First-principles data

crystal; symmetry; system; theory; remark; result
hexagonal BaAsSi; P-6m2; -; rev-vdW-DF2; -; bulk modulus 44 GPa
cubic LaAgZn₂; F-43m; -; MACE-MPA-0 (machine-learned potential); -; cell volume per atom 21.7 Å^3/atom
tetragonal In₃Sc₂Au₂Zn; P-4m2; on the lattice of Mg3Sc2Au2Zn; r²SCAN; -; "average nearest-neighbor distance 2.864 Å; mean bond length between the In site and its 14 nearest neighbours 3.090 Å"
AuGaSe2; I-42d; -; r²SCAN; -; formation energy -0.38 eV atom⁻¹
MgCd3Zn2Se6; P1; -; PBEsol; doubtful; "mean clamped-ion dielectric constant 7.103; long-wavelength index of refraction (isotropic average) 2.665"
rhombohedral AgVO₃; R-3c; -; vdW-DF2; -; near-Fermi-level density of states (DOS, window half-width ≈ 0.2 eV) 0.378 states/eV per atom
tetragonal CaMgZn₂Al; I-4m2; +1.5% biaxial strain in the (001) plane, other dimensions held; r²SCAN; -; "average nearest-neighbor distance 2.721 Å; shortest Zn–neighbor distance in the first coordination shell 2.464 Å; maximum distance from Zn to its first-shell neighbors 2.684 Å"
trigonal CaZn₇S₅Se₃; P3m1; -; PET-OMat-S+D3(BJ) (machine-learned potential); -; cell volume per atom 21.7 Å^3/atom
cubic AlVO₄; F-43m; -; GW (G0W0@HSE06); -; theoretical lowest direct bandgap 7.301 eV
Hf2Nb2CN3; Cmmm; -; r2SCAN+SOC; -; near-Fermi-level density of states (DOS, window half-width ≈ 0.2 eV) 0.302 states/eV per atom
BeInAlSe4; I-4; -; r²SCAN; -; cell volume per atom 24.3 Å^3/atom
tetragonal AlBN₂; P-4m2; +2% biaxial strain in the (001) plane; PBEsol; -; "strain-induced change in total energy 9.581 meV per atom; half-trace of the in-plane stress tensor (compression negative) 9.491 GPa"